Simulation summary

1. SiBr(NH2)3 + NH3 → Si(NH2)4 + HBr TS (protolysis, gas phase), elementary reaction 1 of 2 in the spin-singlet route: ωB97X-D3(BJ) H–Br distance (bond formed in the reaction) 2.59 angstrom, Mayer bond order of the H–Br bond formed in the reaction 0.03
2. gas-phase reaction RuCl4 + HBr → RuBrCl3 + HCl: ωB97X-D3(BJ) R_H–Br (reacting bond in reactant 2) 1.42 angstrom, Mayer bond order of the second reactant's reacting hydrogen–bromine bond 0.99
3. BBr3 + CH3C(O)OH → BBr2OC(CH3)(O) + HBr TS (protolysis, gas phase), singlet PES: ωB97X-D3(BJ) r(H–Br) for the bond being formed 1.54 angstrom, Mayer bond order between the bond-forming H and Br atoms 0.73